First-principles data

monoclinic Ga6Cd3ZnLi2Ba3 (space group C2) / SOGGA11 (remark: doubtful: it includes the strain energy of another functional's geometry) / enthalpy of mixing ΔH_mix from the Imm2 end members BaZnCdGa2 and BaLiCdGa2: -0.442 meV atom⁻¹